Relaxed structures from a DFT study of Mg on C's site next to interstitial C in C (Fd-3m)

They can include metastable forms and reference structures, such as a clean host or a free molecule. Learned potentials proposed many of the starting structures, and made any amorphous part.

A periodic cell (C256Mg, charge -1, net moment 1 μB), relaxed in HSE06:
257
Lattice="-7.0907 7.0907 7.0907 7.0907 -7.0907 7.0907 7.0907 7.0907 -7.0907" pbc="T T T"
C 5.326 7.08 -5.313
C 6.214 4.431 -4.432
C 4.437 6.197 -4.431
C 9.713 4.467 -3.771
C 3.551 7.085 -3.551
C 3.547 3.548 -3.545
C 7.106 3.564 -3.543
C 5.322 5.316 -3.543
C 6.213 2.663 -2.662
C 4.434 4.431 -2.659
C 4.435 7.97 -2.672
C 7.92 4.443 -2.566
C 6.2 6.201 -2.647
C 9.743 2.595 -2.53
C 7.092 1.777 -1.766
C 1.78 3.55 -1.768
C 5.319 3.543 -1.773
C 3.547 5.318 -1.774
C 5.315 7.091 -1.773
C 3.546 8.85 -1.804
C 10.605 1.705 -1.676
C 8.84 3.532 -1.701
C 7.053 5.318 -1.72
C 6.204 0.89 -0.891
C 0.909 2.654 -0.862
C 4.431 2.659 -0.89
C 2.663 4.433 -0.884
C 6.18 4.424 -0.865
C 0.889 6.205 -0.888
C 4.43 6.202 -0.886
C 2.653 7.948 -0.933
C 9.721 0.864 -0.818
C 7.96 2.65 -0.846
C 1.741 8.812 -0.097
C 7.092 0.003 -0.002
C 10.632 -0.021 0.028
C 1.788 1.773 0.009
C 5.315 1.773 -0.002
C 8.844 1.759 0.041
C 0.02 3.549 0.028
C 3.546 3.544 0.003
C 7.075 3.54 0.021
C 1.776 5.319 0.003
C 5.306 5.302 -0.001
C 3.54 7.093 -0.007
C 2.596 9.668 0.713
C 0.864 11.52 0.812
C 9.748 -0.9 0.901
C 0.893 0.876 0.887
C 4.427 0.884 0.877
C 7.964 0.882 0.905
C 11.527 0.874 0.9
C -0.875 2.654 0.9
C 2.666 2.654 0.892
C 6.193 2.655 0.897
C 9.747 2.652 0.906
C 0.899 4.432 0.901
C 4.423 4.43 0.892
C 7.97 4.429 0.9
C -0.882 6.216 0.905
C 2.66 6.208 0.888
C 6.189 6.182 0.866
C 0.882 7.97 0.867
C 4.432 7.991 0.88
C -0.877 13.287 0.887
C 1.741 10.566 1.546
C 5.336 7.072 1.747
C 3.463 8.893 1.711
C 7.086 -1.771 1.769
C 1.786 -0.017 1.771
C 5.309 -0.011 1.764
C 8.858 -0.008 1.78
C 0.009 1.764 1.777
C 3.546 1.767 1.774
C 7.077 1.765 1.781
C 10.639 1.764 1.78
C -1.765 3.542 1.78
C 1.782 3.543 1.779
C 5.308 3.543 1.777
C 8.86 3.541 1.781
C 0.007 5.322 1.78
C 3.543 5.321 1.778
C 7.085 5.314 1.775
C -1.766 7.104 1.781
C 1.77 7.095 1.769
C 0.01 8.871 1.764
C -1.768 10.634 1.774
C 0.016 12.394 1.771
C 4.408 -0.919 2.637
C 0.918 9.773 2.637
C 9.751 -2.66 2.661
C 6.196 -2.649 2.665
C 0.901 -0.902 2.679
C 7.974 -0.89 2.66
C -0.879 0.878 2.662
C 2.658 0.876 2.659
C 6.192 0.876 2.658
C 9.749 0.879 2.659
C -2.653 2.652 2.659
C 0.893 2.653 2.659
C 4.425 2.653 2.66
C 7.968 2.654 2.659
C -0.88 4.431 2.659
C 2.659 4.429 2.661
C 6.195 4.431 2.658
C -2.655 6.212 2.659
C 0.889 6.206 2.661
C 4.427 6.21 2.662
C -0.877 7.989 2.658
C 2.648 7.985 2.666
C -2.654 9.755 2.66
C 8.877 -1.764 3.545
C 3.526 -0.016 3.548
C 7.081 -0.008 3.542
C -1.766 1.765 3.54
C 1.774 1.767 3.548
C 5.307 1.764 3.541
C 8.858 1.765 3.536
C 0.004 3.538 3.54
C 3.542 3.543 3.545
C 7.08 3.543 3.537
C -1.766 5.323 3.536
C 1.763 5.303 3.545
C 5.31 5.323 3.543
C 0.007 7.099 3.542
C -1.765 8.873 3.541
C 7.11 -3.518 3.576
C 5.305 -1.787 3.559
C 0.003 -0.004 3.554
C 3.517 7.07 3.576
C 1.786 8.875 3.559
C 1.696 -1.697 3.737
C 3.546 -3.547 3.848
C 9.75 -4.425 4.428
C 8.002 -2.632 4.429
C 6.198 -0.889 4.438
C 9.757 -0.89 4.419
C 0.888 0.89 4.444
C 4.427 0.877 4.429
C 7.97 0.877 4.418
C -0.88 2.654 4.418
C 2.659 2.656 4.432
C 6.191 2.653 4.418
C 9.747 2.652 4.412
C -2.653 4.433 4.412
C 0.889 4.423 4.419
C 4.424 4.43 4.428
C 7.968 4.432 4.414
C -0.878 6.211 4.418
C 2.631 6.179 4.429
C 6.191 6.215 4.421
C -2.654 7.99 4.418
C 0.888 7.983 4.438
C 2.647 -0.83 4.525
C 6.316 -4.296 4.565
C 4.495 -2.653 4.561
C 4.295 7.864 4.565
C 7.102 -5.294 5.335
C 7.096 -1.768 5.331
C 5.313 -0.002 5.324
C 8.864 -0.017 5.295
C -0.001 1.775 5.318
C 3.546 1.771 5.317
C 7.074 1.766 5.293
C -1.761 3.544 5.287
C 1.772 3.543 5.317
C 5.307 3.544 5.306
C 8.853 3.542 5.284
C -3.543 5.328 5.284
C 0.016 5.317 5.295
C 3.54 5.31 5.323
C 7.078 5.324 5.297
C -1.767 7.107 5.293
C 1.767 7.084 5.331
C 5.293 7.078 5.335
C -3.545 8.873 5.306
C 5.385 -3.515 5.414
C 3.558 -1.751 5.39
C 1.772 0.037 5.37
C 6.2 -6.201 6.203
C 4.442 -4.443 6.247
C 2.657 -2.658 6.249
C 0.878 -0.879 6.231
C 4.439 -0.871 6.245
C -0.887 0.886 6.203
C 2.666 0.91 6.226
C 6.2 0.886 6.2
C -2.651 2.65 6.155
C 7.954 2.647 6.156
C 0.888 2.66 6.205
C 4.431 2.659 6.201
C -4.436 4.435 6.151
C -0.858 4.437 6.158
C 2.657 4.427 6.206
C 6.19 4.43 6.182
C -2.648 6.226 6.156
C 0.885 6.201 6.202
C 4.436 6.181 6.229
C -4.43 7.991 6.182
C 6.226 -2.631 6.272
C -3.536 3.535 6.988
C 7.067 3.544 7.046
C -5.328 5.327 7.036
C -1.722 5.348 6.993
C -3.545 7.113 7.046
C 5.325 -5.326 7.109
C 3.55 -3.551 7.12
C 1.768 -1.769 7.116
C 5.331 -1.754 7.131
C -0.004 0.003 7.096
C 3.549 0.015 7.112
C 7.086 -0.002 7.089
C -1.779 1.778 7.077
C 1.787 1.784 7.09
C 5.317 1.774 7.089
C 3.546 3.544 7.093
C -0.003 3.55 7.084
C 1.77 5.313 7.094
C 5.317 5.302 7.1
C -2.578 4.494 7.804
C -4.43 6.226 7.903
C 4.438 -2.657 7.996
C 2.661 -0.88 7.991
C 0.908 0.901 7.957
C 4.435 0.897 7.987
C -0.901 2.658 7.971
C 2.66 2.667 7.983
C 6.205 2.663 7.967
C 0.882 4.43 7.978
C 4.436 4.424 7.983
C -0.881 6.208 7.957
C -3.476 5.348 8.637
C 0.018 1.754 8.838
C -1.803 3.627 8.802
C 3.549 -1.77 8.871
C 1.776 0.005 8.865
C 3.547 1.781 8.868
C 1.769 3.546 8.869
C 3.547 5.308 8.869
C -4.181 4.181 9.142
C -3.137 3.136 9.448
C -0.777 0.776 9.619
C 2.658 0.895 9.749
C 2.663 -2.664 9.75
C 0.899 -0.9 9.754
C 0.88 2.662 9.753
Mg -1.967 1.966 10.451
C 3.55 -3.551 10.625
C 1.779 -1.78 10.624
C 0.004 -0.005 10.612
C 3.547 0.01 10.628
C 1.767 1.78 10.634
C 2.658 -0.879 11.504
C 0.875 0.899 11.512
C 1.766 0.012 12.388
C 0.877 -0.878 13.266
C 0 -0.001 14.174

A periodic cell (C256Mg, charge -2), relaxed in HSE06:
257
Lattice="-7.0907 7.0907 7.0907 7.0907 -7.0907 7.0907 7.0907 7.0907 -7.0907" pbc="T T T"
C 5.329 7.079 -5.312
C 6.218 4.432 -4.432
C 4.439 6.195 -4.43
C 9.713 4.466 -3.772
C 3.552 7.084 -3.551
C 3.548 3.548 -3.545
C 7.116 3.571 -3.544
C 5.325 5.315 -3.542
C 6.219 2.667 -2.664
C 4.436 4.431 -2.658
C 4.436 7.969 -2.673
C 7.921 4.455 -2.566
C 6.201 6.2 -2.643
C 9.754 2.593 -2.529
C 7.095 1.779 -1.768
C 1.78 3.55 -1.768
C 5.321 3.545 -1.773
C 3.548 5.318 -1.774
C 5.315 7.091 -1.772
C 3.546 8.849 -1.806
C 10.605 1.701 -1.67
C 8.844 3.534 -1.702
C 7.049 5.317 -1.712
C 6.206 0.891 -0.893
C 0.911 2.653 -0.86
C 4.432 2.66 -0.891
C 2.663 4.432 -0.884
C 6.178 4.426 -0.86
C 0.888 6.204 -0.89
C 4.429 6.202 -0.885
C 2.652 7.946 -0.936
C 9.723 0.861 -0.814
C 7.964 2.653 -0.846
C 1.743 8.809 -0.104
C 7.092 0.003 -0.003
C 10.632 -0.024 0.031
C 1.789 1.772 0.01
C 5.316 1.772 -0.003
C 8.844 1.758 0.041
C 0.023 3.548 0.031
C 3.546 3.544 0.003
C 7.075 3.54 0.022
C 1.777 5.319 0.003
C 5.303 5.303 0.003
C 3.539 7.094 -0.008
C 2.595 9.67 0.702
C 0.865 11.518 0.802
C 9.749 -0.902 0.902
C 0.896 0.872 0.888
C 4.427 0.883 0.875
C 7.965 0.881 0.904
C 11.529 0.872 0.902
C -0.873 2.652 0.902
C 2.668 2.652 0.893
C 6.193 2.655 0.896
C 9.747 2.651 0.906
C 0.901 4.432 0.902
C 4.421 4.43 0.894
C 7.969 4.429 0.901
C -0.882 6.216 0.904
C 2.66 6.209 0.887
C 6.187 6.185 0.869
C 0.883 7.971 0.864
C 4.429 7.995 0.88
C -0.873 13.285 0.888
C 1.747 10.567 1.523
C 5.333 7.076 1.75
C 3.461 8.899 1.709
C 1.788 -0.023 1.771
C 5.306 -0.015 1.762
C 8.858 -0.01 1.78
C 0.011 1.761 1.779
C 3.546 1.764 1.774
C 7.075 1.763 1.781
C 10.639 1.763 1.781
C -1.764 3.541 1.781
C 1.783 3.542 1.78
C 5.307 3.542 1.778
C 8.86 3.54 1.781
C 0.009 5.323 1.78
C 3.542 5.321 1.779
C 7.083 5.315 1.775
C -1.764 7.105 1.781
C 1.771 7.097 1.769
C 0.014 8.874 1.762
C -1.765 10.635 1.774
C 0.022 12.393 1.771
C 4.393 -0.935 2.632
C 0.934 9.788 2.632
C 6.191 -2.65 2.664
C 9.752 -2.66 2.662
C 0.907 -0.908 2.688
C 7.973 -0.891 2.66
C -0.876 0.875 2.664
C 2.658 0.871 2.659
C 6.189 0.873 2.656
C 9.749 0.877 2.659
C -2.652 2.651 2.659
C 0.894 2.651 2.66
C 4.424 2.651 2.66
C 7.967 2.653 2.658
C -0.878 4.431 2.659
C 2.659 4.429 2.662
C 6.194 4.431 2.658
C -2.653 6.213 2.658
C 0.891 6.208 2.66
C 4.426 6.212 2.663
C -0.874 7.992 2.656
C 2.649 7.989 2.664
C -2.652 9.756 2.66
C 8.876 -1.766 3.545
C 3.519 -0.027 3.547
C 7.078 -0.011 3.541
C -1.765 1.764 3.54
C 1.775 1.764 3.549
C 5.304 1.76 3.54
C 8.857 1.763 3.535
C 0.006 3.538 3.539
C 3.541 3.542 3.545
C 7.079 3.542 3.536
C -1.764 5.323 3.535
C 1.765 5.304 3.545
C 5.309 5.324 3.543
C 0.011 7.102 3.541
C -1.761 8.876 3.54
C 7.108 -3.519 3.577
C 5.297 -1.794 3.558
C 0.007 -0.007 3.556
C 3.518 7.073 3.577
C 1.793 8.884 3.558
C 1.702 -1.703 3.744
C 3.534 -3.535 3.846
C 9.751 -4.424 4.427
C 8.001 -2.633 4.43
C 6.193 -0.893 4.435
C 9.757 -0.892 4.418
C 0.889 0.889 4.448
C 4.423 0.871 4.426
C 7.968 0.874 4.416
C -0.879 2.654 4.418
C 2.659 2.654 4.432
C 6.189 2.651 4.416
C 9.747 2.652 4.41
C -2.652 4.434 4.41
C 0.891 4.423 4.418
C 4.423 4.43 4.427
C 7.967 4.432 4.412
C -0.875 6.213 4.416
C 2.632 6.18 4.43
C 6.19 6.215 4.421
C -2.652 7.992 4.416
C 0.892 7.988 4.435
C 2.635 -0.831 4.524
C 6.32 -4.297 4.57
C 4.497 -2.664 4.561
C 4.296 7.861 4.57
C 7.104 -5.294 5.337
C 7.095 -1.769 5.331
C 5.311 -0.005 5.323
C 8.864 -0.019 5.292
C -0.001 1.775 5.319
C 3.545 1.769 5.318
C 7.073 1.764 5.291
C -1.759 3.544 5.284
C 1.772 3.542 5.317
C 5.306 3.543 5.304
C 8.852 3.541 5.281
C -3.542 5.329 5.281
C 0.018 5.317 5.292
C 3.54 5.31 5.323
C 7.077 5.324 5.295
C -1.765 7.108 5.291
C 1.768 7.085 5.331
C 5.293 7.076 5.337
C -3.544 8.875 5.304
C 5.389 -3.515 5.421
C 3.556 -1.754 5.389
C 1.773 0.041 5.379
C -4.436 4.435 6.147
C 6.201 -6.202 6.205
C 4.443 -4.444 6.25
C 0.876 -0.877 6.235
C 4.437 -0.874 6.244
C -0.888 0.887 6.204
C 2.664 0.912 6.231
C 6.199 0.884 6.198
C 7.953 2.645 6.152
C -2.651 2.65 6.151
C 0.887 2.661 6.206
C 4.43 2.658 6.2
C -0.856 4.438 6.154
C 2.658 4.426 6.206
C 6.188 4.428 6.18
C -2.646 6.228 6.152
C 0.886 6.202 6.201
C 4.437 6.179 6.231
C -4.429 7.992 6.18
C 2.658 -2.659 6.25
C 6.229 -2.633 6.277
C -3.536 3.535 6.981
C 7.066 3.544 7.042
C -5.329 5.328 7.029
C -1.719 5.347 6.987
C -3.545 7.114 7.042
C 5.326 -5.327 7.112
C 3.551 -3.551 7.121
C 1.768 -1.769 7.117
C 5.331 -1.754 7.132
C -0.005 0.004 7.099
C 3.549 0.015 7.113
C 7.087 -0.002 7.088
C -1.78 1.779 7.077
C 1.787 1.787 7.094
C 5.318 1.774 7.088
C 3.546 3.544 7.094
C -0.004 3.551 7.083
C 1.771 5.313 7.094
C 5.318 5.301 7.1
C -2.58 4.495 7.793
C -4.428 6.225 7.893
C 4.439 -2.657 7.997
C 2.66 -0.879 7.992
C 0.905 0.903 7.96
C 4.435 0.897 7.987
C -0.905 2.661 7.971
C 2.66 2.668 7.984
C 6.207 2.663 7.966
C 0.881 4.43 7.978
C 4.437 4.422 7.983
C -0.881 6.207 7.955
C -3.478 5.343 8.614
C 0.014 1.757 8.84
C -1.809 3.629 8.8
C 3.55 -1.77 8.871
C 1.774 0.007 8.866
C 3.548 1.783 8.869
C 1.769 3.547 8.87
C -0.007 5.319 8.859
C 3.548 5.307 8.87
C -4.195 4.194 9.14
C -3.148 3.147 9.445
C -0.788 0.788 9.626
C 2.663 -2.664 9.75
C 2.658 0.896 9.749
C 0.896 -0.897 9.754
C 0.878 2.664 9.754
Mg -1.99 1.989 10.462
C 3.55 -3.551 10.624
C 1.778 -1.778 10.623
C 0 -0.001 10.612
C 3.548 0.011 10.627
C 1.766 1.781 10.634
C 2.658 -0.878 11.503
C 0.875 0.9 11.512
C 1.766 0.013 12.385
C 0.877 -0.878 13.262
C 0.001 -0.002 14.174

A periodic cell (C256Mg, charge -1, net moment 1 μB), relaxed in DD-r2SCAN (17.3% exact exchange):
257
Lattice="-7.0916 7.0916 7.0916 7.0916 -7.0916 7.0916 7.0916 7.0916 -7.0916" pbc="T T T"
C 5.326 7.082 -5.313
C 6.214 4.433 -4.432
C 4.437 6.199 -4.431
C 3.551 7.087 -3.551
C 3.546 3.549 -3.545
C 7.106 3.565 -3.542
C 5.322 5.318 -3.543
C 6.213 2.664 -2.661
C 4.434 4.432 -2.658
C 4.435 7.972 -2.672
C 7.92 4.446 -2.566
C 6.2 6.203 -2.647
C 9.744 2.596 -2.529
C 3.545 1.784 -1.785
C 7.091 1.778 -1.766
C 5.318 3.545 -1.773
C 1.779 3.551 -1.768
C 3.547 5.32 -1.774
C 5.315 7.093 -1.772
C 3.546 8.852 -1.804
C 10.606 1.705 -1.677
C 8.84 3.533 -1.699
C 7.053 5.319 -1.72
C 6.204 0.891 -0.89
C 0.908 2.655 -0.861
C 4.43 2.66 -0.889
C 2.663 4.434 -0.884
C 6.18 4.426 -0.864
C 0.888 6.207 -0.888
C 4.429 6.204 -0.885
C 2.652 7.95 -0.932
C 9.722 0.865 -0.819
C 7.961 2.652 -0.845
C 1.741 8.814 -0.096
C 7.092 0.004 -0.001
C 10.632 -0.02 0.029
C 1.787 1.774 0.009
C 5.315 1.774 -0.001
C 8.844 1.76 0.041
C 3.546 3.546 0.003
C 7.075 3.542 0.022
C 0.019 3.55 0.029
C 1.776 5.321 0.004
C 5.306 5.304 0
C 3.539 7.095 -0.006
C 2.594 9.67 0.713
C 0.864 11.522 0.813
C 9.749 -0.899 0.901
C 0.892 0.877 0.888
C 4.427 0.886 0.877
C 7.965 0.883 0.905
C 11.528 0.875 0.901
C -0.876 2.655 0.901
C 2.666 2.655 0.893
C 6.193 2.656 0.897
C 9.747 2.653 0.907
C 0.898 4.434 0.901
C 4.423 4.431 0.893
C 7.97 4.43 0.901
C -0.884 6.217 0.905
C 2.66 6.21 0.888
C 6.189 6.184 0.867
C 0.881 7.972 0.867
C 4.432 7.993 0.881
C -0.877 13.29 0.888
C 1.743 10.569 1.547
C 5.337 7.075 1.749
C 3.462 8.896 1.712
C 7.086 -1.77 1.77
C 1.786 -0.017 1.772
C 5.309 -0.009 1.764
C 8.858 -0.007 1.781
C 0.009 1.765 1.778
C 3.546 1.768 1.775
C 7.077 1.766 1.781
C 10.639 1.765 1.781
C -1.766 3.543 1.781
C 1.781 3.544 1.779
C 5.308 3.544 1.778
C 8.861 3.542 1.781
C 0.006 5.324 1.781
C 3.543 5.323 1.779
C 7.085 5.316 1.775
C -1.767 7.106 1.781
C 1.769 7.096 1.77
C 0.009 8.873 1.764
C -1.769 10.637 1.775
C 0.016 12.397 1.772
C 4.407 -0.918 2.637
C 0.917 9.775 2.637
C 9.752 -2.659 2.662
C 6.196 -2.648 2.667
C 0.901 -0.902 2.68
C 7.975 -0.889 2.661
C -0.88 0.879 2.663
C 2.658 0.877 2.66
C 6.192 0.878 2.659
C 9.75 0.88 2.66
C -2.654 2.653 2.66
C 0.892 2.654 2.66
C 4.425 2.654 2.661
C 7.969 2.655 2.66
C -0.881 4.433 2.66
C 2.659 4.431 2.662
C 6.195 4.433 2.659
C -2.656 6.214 2.66
C 0.888 6.208 2.661
C 4.427 6.212 2.664
C -0.878 7.991 2.659
C 2.647 7.987 2.667
C -2.655 9.757 2.661
C 2.622 -2.623 3.32
C 8.877 -1.764 3.547
C 3.525 -0.015 3.549
C 7.082 -0.007 3.543
C -1.767 1.766 3.541
C 1.773 1.769 3.549
C 5.307 1.765 3.542
C 8.858 1.766 3.537
C 0.004 3.54 3.541
C 3.542 3.544 3.547
C 7.08 3.544 3.538
C -1.767 5.324 3.537
C 1.763 5.305 3.547
C 5.31 5.325 3.544
C 0.006 7.101 3.543
C -1.766 8.875 3.542
C 7.109 -3.519 3.578
C 5.305 -1.786 3.56
C 0.002 -0.003 3.555
C 3.518 7.073 3.578
C 1.785 8.877 3.56
C 1.698 -1.698 3.739
C 3.544 -3.545 3.851
C 9.751 -4.424 4.429
C 8.001 -2.632 4.43
C 6.198 -0.888 4.439
C 9.757 -0.889 4.421
C 0.888 0.891 4.445
C 4.427 0.878 4.43
C 7.97 0.878 4.42
C -0.881 2.656 4.42
C 2.659 2.657 4.433
C 6.191 2.655 4.42
C 9.747 2.654 4.413
C -2.655 4.435 4.413
C 0.888 4.425 4.421
C 4.424 4.432 4.429
C 7.969 4.433 4.415
C -0.879 6.213 4.42
C 2.631 6.181 4.43
C 6.191 6.216 4.422
C -2.655 7.992 4.42
C 0.887 7.985 4.439
C 2.645 -0.829 4.526
C 6.314 -4.298 4.564
C 4.494 -2.654 4.562
C 4.298 7.869 4.564
C 7.101 -5.293 5.335
C 7.097 -1.767 5.332
C 5.313 -0.001 5.326
C 8.864 -0.016 5.296
C -0.002 1.776 5.319
C 3.546 1.772 5.319
C 7.074 1.768 5.295
C -1.761 3.545 5.288
C 1.771 3.544 5.318
C 5.307 3.546 5.307
C 8.853 3.543 5.285
C -3.544 5.33 5.285
C 0.015 5.318 5.296
C 3.54 5.311 5.324
C 7.078 5.326 5.298
C -1.769 7.108 5.295
C 1.766 7.086 5.332
C 5.292 7.081 5.335
C 5.385 -3.515 5.414
C 3.558 -1.749 5.392
C 1.772 0.038 5.371
C 6.2 -6.201 6.205
C 4.442 -4.443 6.249
C 0.877 -0.878 6.233
C 4.439 -0.87 6.246
C -0.888 0.887 6.204
C 2.665 0.911 6.227
C 6.2 0.887 6.201
C 7.954 2.648 6.157
C -2.652 2.651 6.155
C 0.887 2.661 6.206
C 4.43 2.66 6.202
C -4.437 4.436 6.152
C -0.86 4.438 6.16
C 2.657 4.428 6.208
C 6.19 4.431 6.184
C -2.649 6.228 6.157
C 0.884 6.203 6.204
C 4.436 6.183 6.23
C -4.432 7.993 6.184
C 2.657 -2.658 6.251
C 6.226 -2.631 6.273
C -3.537 3.536 6.987
C 7.068 3.545 7.048
C -5.33 5.329 7.037
C -1.723 5.349 6.995
C -3.546 7.115 7.048
C 5.325 -5.326 7.111
C 3.55 -3.551 7.122
C 1.767 -1.768 7.118
C 5.331 -1.754 7.132
C -0.004 0.003 7.097
C 3.549 0.015 7.114
C 7.087 -0.001 7.091
C -1.78 1.779 7.079
C 1.786 1.785 7.092
C 5.317 1.776 7.09
C 3.545 3.545 7.095
C -0.004 3.552 7.085
C 1.77 5.315 7.095
C 5.317 5.304 7.101
C -2.579 4.496 7.805
C -4.431 6.227 7.904
C 4.438 -2.656 7.998
C 2.661 -0.879 7.993
C 0.907 0.902 7.959
C 4.434 0.898 7.989
C -0.903 2.659 7.972
C 2.659 2.668 7.984
C 6.205 2.664 7.969
C 0.881 4.431 7.98
C 4.436 4.425 7.984
C -0.881 6.21 7.959
C -3.478 5.348 8.638
C 0.016 1.754 8.841
C -1.805 3.629 8.803
C 3.549 -1.77 8.873
C 1.775 0.006 8.867
C 3.547 1.782 8.87
C 1.768 3.548 8.87
C 3.547 5.31 8.871
C -4.184 4.183 9.146
C -3.138 3.138 9.45
C -0.78 0.779 9.624
C 2.663 -2.664 9.752
C 0.898 -0.899 9.756
C 2.658 0.896 9.751
C 0.879 2.663 9.755
Mg -1.971 1.97 10.449
C 3.55 -3.55 10.627
C 1.778 -1.779 10.626
C 0.003 -0.003 10.613
C 3.547 0.011 10.63
C 1.766 1.781 10.636
C 2.657 -0.878 11.506
C 0.874 0.9 11.514
C 1.765 0.013 12.39
C 0.877 -0.877 13.268
C -0.001 0 14.176
